Formula; Space group; Functional; Result; observed
rock-salt barium monotelluride; Fm-3m; r²SCAN; "cell parameter a 7.063 Å; theoretical density 4.995 g/cm³; average nearest-neighbor distance 3.531 Å; average bond length from Te to its 6 closest atoms 3.531 Å"; a = 6.986 Å (NaCl type), density = 5.13 g/cm³ (298 K)
CsLiCdSe2; I-4m2; HSE06; "cell parameter a 4.409 Å; lattice parameter c 14.92 Å; theoretical density 4.697 g/cm³; average nearest-neighbor distance 2.901 Å; average bond length from Se to its 4 closest atoms 2.669 Å"; -